First-principles data

| formula | case | theory | remark | result |
|---|---|---|---|---|
| interstitial oxygen near the interface between amorphous Al$_{2}$O$_{3}$ and monolayer MoS$_{2}$ | located 2.1 Å from interface 1 within a-Al$_{2}$O$_{3}$, at q = +2 bonded to 1 Al + 1 O, at q = -2 bonded to 2 Al + 1 H | r2SCAN+rVV10 | one site in one model; the glass itself may hold the carrier; includes a wider rearrangement of the stack; not converged with the cell's size; an unsure charge correction; the same calculation in HSE06 missed its lab check | trap energy above the valence band of 1L MoS$_{2}$, +2/0 transition 0.12 eV |
| S vacancy plus H close to the interface between amorphous SiO$_{2}$ and a MoS$_{2}$ monolayer | z = 1.5 Å into the MoS$_{2}$ monolayer, with z = 0 at interface 1 | r2SCAN+rVV10 | one site in one model; one charge is only metastable; the same calculation in HSE06 missed its lab check | trap energy above the valence band of 1L MoS$_{2}$, -1/-2 transition 2.18 eV |
| near-interface O dangling bond back-bonded to two Hf for amorphous HfO$_{2}$ on monolayer MoS$_{2}$ | 1.2 Å into the a-HfO$_{2}$ from interface 1 | HSE06+D3(BJ) | one site in one model; a metastable level; this method missed its lab check | trap energy above the valence band of 1L MoS$_{2}$, +1/0 transition 0.52 eV |